Calculated properties

* H2 Tm1 (space group Fm$\bar{3}$m, no. 225): r²SCAN superconducting temperature at other mu star without 4f moments (0.10) 0.17 K, superconducting temperature at other mu star without 4f moments (0.16) 0.00 K
* scheelite-type ZrSiO$_4$, hole-type charge carriers: HSE06+SOC Seebeck coefficient at 600 K (doping 1e+18 per cm³) 798 μV/K, Seebeck coefficient at 600 K (doping 1e+19 per cm³) 600 μV/K, Seebeck coefficient at 600 K (doping 1e+20 per cm³) 403 μV/K, Seebeck coefficient at 600 K (doping 1e+21 per cm³) 212 μV/K